Task: estimate the PBEsol result for CaGe [#63].
Answer: bulk modulus B 51 GPa

Q: What does HSE06 give for TiGaB [#187]?
A: The bulk modulus B is 171 GPa.

Q: What does LDA give for ordered CoSn0.25Si1.75 [#215]?
A: The bulk modulus B is 188 GPa.

Q: What does MACE-MPA-0 (machine-learned potential) give for MgY3O [Pm-3m]?
A: The bulk modulus B is 73 GPa.

Task: estimate the PET-MAD-S 1.6 (machine-learned potential) result for SrCaMg4Al2Sn2 [Amm2].
Answer: bulk modulus B 40 GPa

Q: What does PET-MAD-S 1.6 (machine-learned potential) give for CsAuZnTe2 [#67]?
A: The bulk modulus B is 19 GPa.

Q: What does PBEsol give for Mg4HfSnO8 [#216]?
A: The bulk modulus B is 151 GPa.

Q: What does HISS give for CuYIn [#194]?
A: The bulk modulus B is 73 GPa.

Q: What does PBEsol give for YAu5As [#123]?
A: The bulk modulus B is 115 GPa.

Q: What does HISS give for Ga2Al2As2PSb [P2]?
A: The bulk modulus B is 77 GPa.

Task: estimate the PBEsol result for ZrRuIr6 [#123].
Answer: bulk modulus B 326 GPa

Q: What does PET-OMat-S (machine-learned potential) give for WPt [#2]?
A: The bulk modulus B is 273 GPa.

Task: estimate the PBEsol result for PbHg2MgTe2S2 [#5].
Answer: bulk modulus B 32 GPa

Q: What does PBEsol give for Hf2GeN4 [#122]?
A: The bulk modulus B is 163 GPa.

Q: What does PET-MAD-S 1.6+D3(BJ) (machine-learned potential) give for CaThIBr5 [#1]?
A: The bulk modulus B is 14 GPa.

Q: What does Stillinger-Weber (force field) give for ordered Cd0.5Hg0.25Zn0.25Se [#115]?
A: The bulk modulus B is 56 GPa.

Q: What does PBEsol give for Fr5CuO2S [#123]?
A: The bulk modulus B is 22 GPa.

Task: estimate the SevenNet-l3i5 (machine-learned potential) result for BaMnNiSbAs [#20].
Answer: bulk modulus B 47 GPa

Q: What does MACE-MPA-0 (machine-learned potential) give for Hg2GeTe4 [#121]?
A: The bulk modulus B is 16 GPa.

Q: What does PBEsol give for Ni3PtAu4 [#166]?
A: The bulk modulus B is 201 GPa.

Task: estimate the PET-MAD-S 1.6 (machine-learned potential) result for Ga3BN2As2 [#8].
Answer: bulk modulus B 116 GPa

Task: estimate the HSE06 result for La2CdSi [#47].
Answer: bulk modulus B 53 GPa

Task: estimate the PBEsol result for NbV4W [#216].
Answer: bulk modulus B 226 GPa

Task: estimate the MACE-MPA-0 (machine-learned potential) result for La2Rh4NiPdB2 [I4/mmm].
Answer: bulk modulus B 145 GPa

Task: estimate the PBEsol result for Pt3Tl [#221].
Answer: bulk modulus B 216 GPa

Task: estimate the MACE-MPA-0 (machine-learned potential) result for Ba2SrGa2 [#164].
Answer: bulk modulus B 15 GPa

Q: What does PBEsol give for AuAgSn [#44]?
A: The bulk modulus B is 65 GPa.

Q: What does PBEsol give for Nb3Ir5 [#38]?
A: The bulk modulus B is 304 GPa.

Task: estimate the LDA result for Au2CuAl [#123].
Answer: bulk modulus B 171 GPa

Task: estimate the GFN1-xTB (tight binding) result for ordered GaP0.8As0.2 [#119].
Answer: bulk modulus B 67 GPa

Q: What does PBEsol give for Ba3HfZr2O9 [P-3m1]?
A: The bulk modulus B is 165 GPa.

Q: What does PBEsol give for Sr2CaLaIr [#123]?
A: The bulk modulus B is 34 GPa.